Calculated properties

With r²SCAN, we obtain for TaNiSi [#189] a resistivity ρ at 300 K of 122 μΩ·cm.
With GGA-PBEsol, we obtain for CuSbTe [#31] (at the lattice parameters of NiSbTe) a resistivity ρ at 300 K of 31 μΩ·cm.